{"compound": "Ru diffusion along the coincidence interface of Cu(111) with Ta-terminated WC-type TaN(0001)", "system": "matched at 4:3 surface cells, rotated by 30°, TaN strained by -0.6% and -0.6%", "method": "RPBE", "remark": "the same calculation in r2SCAN missed its lab check; an idealized interface; may depend on the cell's width", "activation energy for migration of the Ru–vacancy pair on Cu sites along [-101] [eV]": 1.01, "activation energy for migration of the Ru–vacancy pair on Cu sites along [1-21] [eV]": 1.01}